RPBE//rev-vdW-DF2 run on the reaction MoO2Cl2* → MoO2Cl* + Cl* on Mo(321) precovered with 5.4 Si per nm², 1.11 nm² cell (remark: the barrier may be too high, as the path starts above the reactants' lowest state) finished: transition-state energy referenced to the vapour-phase reactant = -1.54 eV
r2SCAN+rVV10//rev-vdW-DF2 run on fragmentation of surface-bound Ti(CH3)Cl3 into TiCl3 and CH3 adsorbates on Al-terminated Al3Ti(110) after preadsorption of 17.1 × 10¹⁴ H atoms/cm², slab cell with a surface area of 1.4 nm² (remark: the same calculation in rev-vdW-DF2 missed its lab check on clean surfaces' barriers; the saddle has no imaginary mode on a rigid slab; the layer rearranges into a higher form than its reference, and a lower one may exist; the search may have missed a lower arrangement of the layer; any barrier to entering the layer is left out) finished: transition-state energy referenced to the vapour-phase reactant = -1.04 eV
r2SCAN+rVV10//rev-vdW-DF2 run on the reaction CH3CH2I* → CH3CHI* + H* on Ru(0001) precovered with 0.6 cymene per nm², 1.59 nm² cell, cymene: p-cymene (remark: the same calculation in rev-vdW-DF2 missed its lab check on clean surfaces' barriers; any barrier to entering the layer is left out; only an estimate, as no saddle converged; further bonds break past the saddle; the top lies below the separated reactants or products) finished: transition-state energy referenced to the vapour-phase reactant = -1.13 eV
RPBE//rev-vdW-DF2 run on SiH3CH3(ad) → SiH2CH3(ad) + H(ad) on Ni/Si-terminated NiSi(111) precovered with CH3 at 5.2 × 10¹⁴ cm⁻², slab cell with a surface area of 1.16 nm² (remark: any barrier to entering the layer is left out; DFT didn't follow the whole path) finished: transition-state energy referenced to the vapour-phase reactant = 1.25 eV
RPBE//rev-vdW-DF2 run on the reaction Si3H8* → SiH3SiH2SiH2* + H* on Si-terminated tetragonal WSi2(112) precovered with 8.0 Cl per nm², 1.24 nm² cell (remark: the layer has a lower arrangement that the search missed; the surface itself rearranges; counts from the reactant's rearranged layer; the top may be too high, as its layer is in a higher form than the reactant's; may include a further rebuilding of the surface; any barrier to entering the layer is left out) finished: transition-state energy referenced to the vapour-phase reactant = 1.86 eV
optB88-vdW//rev-vdW-DF2 run on the reaction Si3H8* → SiH3SiH2* + SiH3* on Si-terminated PtSi(011) (axes b < a < c) precovered with 4.4 PF3 per nm², 1.58 nm² cell (remark: the same calculation in rev-vdW-DF2 missed its lab check on clean surfaces' barriers; the layer has a lower arrangement that the search missed; the layer rearranges into a lower form than its reference; the search may have missed a lower arrangement of the layer; only an estimate, as no saddle converged) finished: transition-state energy referenced to the vapour-phase reactant = -0.78 eV, transition-state energy relative to that on the clean surface, both referenced to the gas phase = -0.87 eV
rev-vdW-DF2 run on the reaction Ru(chd)(CO)3* → Ru(cyclo[CH2CHCHCHCHCH])(CO)3* + H* on Al-terminated RuAl(100) precovered with 16.1 H per nm², 1.61 nm² cell, chd: 1,3-cyclohexadiene (remark: this method missed its lab check on clean surfaces' barriers; any barrier to entering the layer is left out) finished: transition-state energy referenced to the vapour-phase reactant = -0.86 eV
r2SCAN+rVV10//rev-vdW-DF2 run on HCOOH* → HCOO* + H* on Rh(111) already carrying 3.0 × 10¹⁴ CH2CHCH2/cm², slab cell with a surface area of 1.01 nm² (remark: the same calculation in rev-vdW-DF2 missed its lab check on clean surfaces' barriers; any barrier to entering the layer is left out; the slab's lower magnetic state isn't used) finished: transition-state energy referenced to the vapour-phase reactant = -0.63 eV
rev-vdW-DF2 run on reaction CoCp2* → Co(cyclo[CCHCHCHCH])(Cp)* + H* on Co/Si-terminated CoSi(100) precovered with 6.4 Cl per nm², slab cell with a surface area of 1.56 nm² (remark: this method missed its lab check on clean surfaces' barriers; any barrier to entering the layer is left out) finished: transition-state energy referenced to the vapour-phase reactant = -1.47 eV
r2SCAN+rVV10//rev-vdW-DF2 run on reaction Ir(MeCp)(chd)* → Ir(MeCp)* + chd* on Ir(111) precovered with 5.6 CO per nm², 1.61 nm² cell, chd: 1,3-cyclohexadiene (remark: the same calculation in rev-vdW-DF2 missed its lab check on clean surfaces' barriers; any barrier to entering the layer is left out; DFT didn't follow the whole path) finished: transition-state energy referenced to the vapour-phase reactant = -0.58 eV
r2SCAN+rVV10//rev-vdW-DF2 run on the reaction MoO2Br2* → MoOBr2* + O* on Si-terminated tetragonal MoSi2(112) precovered with 8.1 Cl per nm², 1.24 nm² cell (remark: the same calculation in rev-vdW-DF2 missed its lab check on clean surfaces' barriers; the layer has a lower arrangement that the search missed; the surface itself rearranges; the layer rearranges into a higher form than its reference, and a lower one may exist; may include a further rebuilding of the surface; any barrier to entering the layer is left out; the top lies below the separated reactants or products) finished: transition-state energy referenced to the vapour-phase reactant = -1.24 eV
RPBE//rev-vdW-DF2 run on Si2Cl6(ads) → SiCl2SiCl3(ads) + Cl(ads) on Si-terminated CoSi2(111) at a Cp precoverage of 3.4 nm⁻², slab cell with a surface area of 1.49 nm² (remark: the surface itself rearranges; the search may have missed a lower arrangement of the layer; the barrier may be too low, as DFT didn't follow the whole path) finished: transition-state energy referenced to the vapour-phase reactant = 2.14 eV